Calculated properties

RPBE//rev-vdW-DF2 run on Ni(iPr-amd)2 adsorbed on Al/Ni-terminated NiAl(110) precovered with 0.6 iPr-amd per nm², 1.64 nm² cell, iPr-amd: N,N'-diisopropylacetamidinate (remark: the same calculation in rev-vdW-DF2 missed its lab check on clean surfaces; it binds differently on the clean surface) finished: adsorption energy relative to that on the clean surface (positive = destabilized) = -0.22 eV
rev-vdW-DF2 run on AlH3(N(CH3)3) adsorbed on Al-terminated θ-CuAl2(001) precovered with 2.2 dmap per nm², 1.83 nm² cell, dmap: 1-dimethylamino-2-propoxide (remark: this method missed its lab check on clean surfaces; the surface itself rearranges; the clean surface's cell may differ in width) finished: adsorption energy relative to that on the clean surface (positive = destabilized) = 0.77 eV